Crystal  Symmetry  System  Functional  Change in net spin moment caused by a single vacancy [Bohr magnetons]
BiScO$_3$  R3c  $\mathrm{V_{Bi}}^{0}$  r2SCAN  1
Na2Mo3S4  P-1  neutral S vacancy  r2SCAN  0.00